rhombohedral RuCo2VTaTiCaSb4 (R3m), temperature: 300 by Boltzmann equation in PET-MAD, on a structure that the potential relaxed and DFT didn't => average κL at 300 K (MLIP, BTE) 5.07 W/m-K, κph at 300 K along the most thermally conductive direction, from the BTE using a machine learning potential (MLP) 6.50 W/m-K, κL along the lowest-κ direction at 300 K (MLIP, BTE) 2.20 W/m-K, MLIP-based Boltzmann-transport lattice thermal conductivity anisotropy (highest/lowest direction) at 300 K 2.95, average isotopically pure lattice thermal conductivity at 300 K (BTE, machine-learning potential) 5.11 W/m-K, MLIP-predicted mean relative line width of the phonon modes at 300 K from the Peierls-Boltzmann equation 0.88 %
monoclinic copper platinum rhodium oxide (CuPt2RhO6) (C2/m), temperature: 300 by Boltzmann equation in PET-MAD, on a structure that the potential relaxed and DFT didn't => average κL at 300 K (MLIP, BTE) 37.95 W/m-K, κph at 300 K along the most thermally conductive direction, from the BTE using a machine learning potential (MLP) 53.50 W/m-K, κL along the lowest-κ direction at 300 K (MLIP, BTE) 17.35 W/m-K, MLIP-based Boltzmann-transport lattice thermal conductivity anisotropy (highest/lowest direction) at 300 K 3.08, average isotopically pure lattice thermal conductivity at 300 K (BTE, machine-learning potential) 38.87 W/m-K, MLIP-predicted mean relative line width of the phonon modes at 300 K from the Peierls-Boltzmann equation 0.41 %
monoclinic barium tin sulfide (BaSn7S8) (Cm), temperature: 300 by Boltzmann equation in PET-MAD, on a structure that the potential relaxed and DFT didn't => average κL at 300 K (MLIP, BTE) 0.92 W/m-K, κph at 300 K along the most thermally conductive direction, from the BTE using a machine learning potential (MLP) 1.29 W/m-K, κL along the lowest-κ direction at 300 K (MLIP, BTE) 0.46 W/m-K, MLIP-based Boltzmann-transport lattice thermal conductivity anisotropy (highest/lowest direction) at 300 K 2.82, average isotopically pure lattice thermal conductivity at 300 K (BTE, machine-learning potential) 0.92 W/m-K, MLIP-predicted mean relative line width of the phonon modes at 300 K from the Peierls-Boltzmann equation 4.99 %
tetragonal CuRbGeSe3 (P4cc), temperature: 300 by Boltzmann equation in PET-MAD, on a structure that the potential relaxed and DFT didn't => average κL at 300 K (MLIP, BTE) 0.52 W/m-K, κph at 300 K along the most thermally conductive direction, from the BTE using a machine learning potential (MLP) 0.82 W/m-K, κL along the lowest-κ direction at 300 K (MLIP, BTE) 0.37 W/m-K, MLIP-based Boltzmann-transport lattice thermal conductivity anisotropy (highest/lowest direction) at 300 K 2.22, average isotopically pure lattice thermal conductivity at 300 K (BTE, machine-learning potential) 0.52 W/m-K, MLIP-predicted mean relative line width of the phonon modes at 300 K from the Peierls-Boltzmann equation 4.38 %
monoclinic AgSi2P3 (Cc), temperature: 300 by Boltzmann equation in PET-MAD, on a structure that the potential relaxed and DFT didn't => average κL at 300 K (MLIP, BTE) 4.24 W/m-K, κph at 300 K along the most thermally conductive direction, from the BTE using a machine learning potential (MLP) 5.66 W/m-K, κL along the lowest-κ direction at 300 K (MLIP, BTE) 2.89 W/m-K, MLIP-based Boltzmann-transport lattice thermal conductivity anisotropy (highest/lowest direction) at 300 K 1.96, average isotopically pure lattice thermal conductivity at 300 K (BTE, machine-learning potential) 4.27 W/m-K, MLIP-predicted mean relative line width of the phonon modes at 300 K from the Peierls-Boltzmann equation 1.40 %
Ag3TaTe4 (P-43m), temperature: 300 by Boltzmann equation in PET-MAD, on a structure that the potential relaxed and DFT didn't => average κL at 300 K (MLIP, BTE) 0.67 W/m-K, κph at 300 K along the most thermally conductive direction, from the BTE using a machine learning potential (MLP) 0.67 W/m-K, κL along the lowest-κ direction at 300 K (MLIP, BTE) 0.67 W/m-K, MLIP-based Boltzmann-transport lattice thermal conductivity anisotropy (highest/lowest direction) at 300 K 1.00, average isotopically pure lattice thermal conductivity at 300 K (BTE, machine-learning potential) 0.67 W/m-K, MLIP-predicted mean relative line width of the phonon modes at 300 K from the Peierls-Boltzmann equation 4.83 %